First-principles data

r²SCAN+rVV10 gives (H3O)UVO6 (space group P21/c) a D_calc of 4.92 g/cc, an energy above the lowest-energy combination of other phases of 12 meV/atom and an atomisation energy per atom of 5.36 eV/atom.
DFT (r2SCAN) gives NaCu₂S₂ (space group P3̄m1) a D_calc of 4.17 g/cc and an electronic DOS g(E_F) of 0.66 per eV per atom.
DFT (r2SCAN) gives CsYO₂ (space group P6₃/mmc) a D_calc of 5.71 g/cc, an energy above the lowest-energy combination of other phases of -40 meV/atom and an atomisation energy per atom of 5.51 eV/atom.
DFT (r2SCAN) gives Mg₃Pt₂Be₃ (space group R3̄m) a D_calc of 7.08 g/cc, an energy above the lowest-energy combination of other phases of 151 meV/atom, an atomisation energy per atom of 3.95 eV/atom and an electronic DOS g(E_F) of 0.37 per eV per atom.
DFT (r2SCAN) predicts that LaRe₂Si₂ (space group I4/mmm) has a D_calc of 10.30 g/cc, an energy above the lowest-energy combination of other phases of 125 meV/atom, an atomisation energy per atom of 6.13 eV/atom and an electronic DOS g(E_F) of 0.71 per eV per atom. Measurements on LaRe2Si2 (Imma) find a density of 10.42 g/cm³ (single crystal, X-ray density, X-ray diffraction).
DFT (r2SCAN) gives Ba₂PtIrN₂ (space group C2/m) a D_calc of 8.28 g/cc, an energy above the lowest-energy combination of other phases of 184 meV/atom, an atomisation energy per atom of 4.97 eV/atom and an electronic DOS g(E_F) of 0.50 per eV per atom.
DFT (r2SCAN) predicts that ScNbN₂ (space group P6₃/mmc) has a D_calc of 6.38 g/cc, an energy above the lowest-energy combination of other phases of -110 meV/atom and an atomisation energy per atom of 6.87 eV/atom.
DFT (PBEsol) predicts that BaAuSb (space group P6̄m2) has a D_calc of 8.36 g/cc and an electronic DOS g(E_F) of 0.20 per eV per atom.
DFT-LDA predicts that MgTiIr₂ (space group Fm3̄m) has a D_calc of 13.50 g/cc and an electronic DOS g(E_F) of 0.02 per eV per atom.
DFT (PBEsol) gives NaLi₂Cl₃ (space group Cmc2₁) a D_calc of 1.76 g/cc.
DFT (r2SCAN) predicts that ordered LiGe₀.₅Si₀.₅O₂ (space group Cm) has a D_calc of 2.49 g/cc, an energy above the lowest-energy combination of other phases of 132 meV/atom and an atomisation energy per atom of 5.15 eV/atom.
DFT (r2SCAN) predicts that Tc2RuP4 (space group C2/m) has a D_calc of 7.06 g/cc, an energy above the lowest-energy combination of other phases of 18 meV/atom, an atomisation energy per atom of 5.26 eV/atom and an electronic DOS g(E_F) of 0.25 per eV per atom.